First-principles data

According to HSE06, cubic AgLiS (space group F-43m) has a calculated bandgap energy of 1.0 eV.
According to PBEsol, KY2NbO6 (space group C2/m) (remark: doubtful) has a hole eff. mass (directional harmonic avg.) of 1.790 m₀.
According to optB88-vdW, In2Ga2S3Se (space group R3m) (-1% biaxial strain in the (0001) plane) has a cell volume per atom of 25 Å³/atom.
At the HSE06 level, rhombohedral Sr3SeO6 (space group R-3) shows a calculated bandgap energy of 4.7 eV.
According to SG4, MgBeSn2P2As2 (space group P1) has a calculated bandgap energy of 0.8 eV.
At the MACE-MPA-0 (machine-learned potential) level, orthorhombic Cu2Ca (space group Imma) shows a Hill shear modulus of 23.39 GPa, an E_Hill of 60.73 GPa, an isotropic Poisson ratio (VRH) of 0.298, an isotropic aggregate VP of 4.080 km s⁻¹, a transverse sound velocity vt of the polycrystalline aggregate of 2.187 km s⁻¹ and a Debye temperature (elastic) of 272.9 K.
At the PET-OMAD-S (machine-learned potential) level, tetragonal Cd2MgBeTe4 (space group P-42m) (biaxially strained by +1.6% in the (001) plane, cell otherwise fixed) shows a strain-induced change in total energy of 4.344 meV atom⁻¹ and a ⟨σ∥⟩ (tension positive) of 1.389 GPa.
According to TM, tetragonal Cu4SrBaO4 (space group I-4m2) (remark: doubtful: it includes the strain energy of another functional's geometry) has an enthalpy of mixing ΔH_mix from the I41/amd end members BaCu2O2 and SrCu2O2 of 8.474 meV atom⁻¹.
At the TM level, rhombohedral Be2HgCd2S5 (space group R3m) shows a formation energy of -0.6 eV atom⁻¹.
At the LDA level, monoclinic Ba6S5Te (space group C2/m) shows a calculated direct gap Eg,dir of 1.919 eV.
According to PBEsol, tetragonal SnNi2Au2Sb (space group I4mm) has a single-crystal elastic constant C33 of 210.7 GPa, a single-crystal elastic constant C44 of 23.76 GPa, an isotropic Poisson ratio (VRH) of 0.387, an isotropic aggregate VP of 3.677 km s⁻¹, a transverse sound velocity vt of the polycrystalline aggregate of 1.580 km s⁻¹ and a Debye temperature (elastic) of 205.9 K.
At the BLYP level, tetragonal Ni2VSi2 (space group I4/mmm) shows a total magnetic moment per atom of 0.2 μB per atom.